First-principles data

delta′-dititanium nitride(100) | DFT-r2SCAN | r2SCAN-calculated energy of nondissociative adsorption of H2O -0.80 eV